With r2SCAN meta-GGA, we obtain for La₅ZnGa₄ in P4/mmm, #123 (remark: metallic, and in good metals electrons carry most of the heat) a K/μ of 2.02, a P-wave velocity V_P of 3.72 km s⁻¹, a transverse wave speed c_T of 2.03 km s⁻¹, an average sound velocity of 2.27 km s⁻¹, a θ_Debye of 225 K and a minimum lattice thermal conductivity of 0.48 W m-1 K-1.
Calculations on ScZr₃C₄ in P2/c, #13 with r2SCAN meta-GGA (remark: metallic, and in good metals electrons carry most of the heat) yield a K/μ of 1.46, a P-wave velocity V_P of 8.29 km s⁻¹, a transverse wave speed c_T of 4.97 km s⁻¹, an average sound velocity of 5.49 km s⁻¹, a θ_Debye of 696 K and a minimum lattice thermal conductivity of 1.8 W m-1 K-1.
With r2SCAN meta-GGA, we obtain for TiMnRuAl in F4̄3m, #216 (remark: metallic, and in good metals electrons carry most of the heat) a K/μ of 2.18, a P-wave velocity V_P of 5.63 km s⁻¹, a transverse wave speed c_T of 3.00 km s⁻¹, an average sound velocity of 3.35 km s⁻¹, a θ_Debye of 414 K and a minimum lattice thermal conductivity of 1.1 W m-1 K-1.
With r2SCAN meta-GGA, we obtain for ScTiCo₂ in P4/mmm, #123 (remark: metallic, and in good metals electrons carry most of the heat) a K/μ of 1.62, a P-wave velocity V_P of 6.25 km s⁻¹, a transverse wave speed c_T of 3.64 km s⁻¹, an average sound velocity of 4.04 km s⁻¹, a θ_Debye of 494 K and a minimum lattice thermal conductivity of 1.3 W m-1 K-1.
Calculations on TaNi3Pt4 in I4/mmm with r2SCAN meta-GGA (remark: metallic, and in good metals electrons carry most of the heat) yield a K/μ of 2.31, a P-wave velocity V_P of 4.69 km s⁻¹, a transverse wave speed c_T of 2.46 km s⁻¹, an average sound velocity of 2.75 km s⁻¹, a θ_Debye of 341 K and a minimum lattice thermal conductivity of 0.93 W m-1 K-1.
Calculations on BaMgAgAs2 in I-4m2 with r2SCAN meta-GGA (remark: metallic, and in good metals electrons carry most of the heat) yield a K/μ of 2.29, a P-wave velocity V_P of 3.71 km s⁻¹, a transverse wave speed c_T of 1.95 km s⁻¹, an average sound velocity of 2.18 km s⁻¹, a θ_Debye of 223 K and a minimum lattice thermal conductivity of 0.50 W m-1 K-1.
With r2SCAN meta-GGA, we obtain for Sr₂PdAg₃Ga₄ in P4̄m2, #115 (remark: metallic, and in good metals electrons carry most of the heat) a K/μ of 3.47, a P-wave velocity V_P of 3.61 km s⁻¹, a transverse wave speed c_T of 1.65 km s⁻¹, an average sound velocity of 1.86 km s⁻¹, a θ_Debye of 199 K and a minimum lattice thermal conductivity of 0.50 W m-1 K-1.
With r2SCAN meta-GGA, we obtain for Ti4VRu3 in Pmmm (remark: metallic, and in good metals electrons carry most of the heat) a K/μ of 1.94, a P-wave velocity V_P of 6.55 km s⁻¹, a transverse wave speed c_T of 3.62 km s⁻¹, an average sound velocity of 4.03 km s⁻¹, a θ_Debye of 490 K and a minimum lattice thermal conductivity of 1.3 W m-1 K-1.
Calculations on MgMo₃S₄ in P1̄, #2 with r2SCAN meta-GGA yield a K/μ of 1.86, a P-wave velocity V_P of 5.57 km s⁻¹, a transverse wave speed c_T of 3.12 km s⁻¹, an average sound velocity of 3.47 km s⁻¹, a θ_Debye of 396 K and a minimum lattice thermal conductivity of 0.97 W m-1 K-1.
Calculations on MgFeIrO₆ in P3̄1c, #163 with r2SCAN+U (remark: metallic, and in good metals electrons carry most of the heat) yield a K/μ of 1.91, a P-wave velocity V_P of 6.59 km s⁻¹, a transverse wave speed c_T of 3.66 km s⁻¹, an average sound velocity of 4.07 km s⁻¹, a θ_Debye of 557 K and a minimum lattice thermal conductivity of 1.6 W m-1 K-1.
Calculations on CuCrTiS₄ in Ima2, #46 with r2SCAN meta-GGA yield a K/μ of 2.27, a P-wave velocity V_P of 6.23 km s⁻¹, a transverse wave speed c_T of 3.28 km s⁻¹, an average sound velocity of 3.67 km s⁻¹, a θ_Debye of 421 K and a minimum lattice thermal conductivity of 1.1 W m-1 K-1.
With r2SCAN meta-GGA, we obtain for Hf₂ON₂ in I4/mmm, #139 a K/μ of 3.69, a P-wave velocity V_P of 5.44 km s⁻¹, a transverse wave speed c_T of 2.43 km s⁻¹, an average sound velocity of 2.74 km s⁻¹, a θ_Debye of 316 K and a minimum lattice thermal conductivity of 0.86 W m-1 K-1.